{"compound": "gaseous WF6(NHMe2)", "method": "PBE0-D3(BJ)", "magnitude of the dipole moment [D]": 5.83, "energy of the highest-lying occupied molecular orbital [eV]": -9.63, "computed HOMO-LUMO energy gap [eV]": 6.32, "zero-point correction [kJ/mol]": 295.9, "standard molar entropy at 298 K [J/(mol K)]": 449, "harmonic frequency of the strongest IR band [cm^-1]": 678}
{"compound": "an isolated pair of neutral Ga and Sb atoms", "system": "lowest electronic state found, positive if the Sb end is positive", "method": "scalar-relativistic r2SCAN", "dipole at 2.2 Å internuclear separation [D]": -0.79, "dipole at 2.4 Å internuclear separation [D]": -1.22}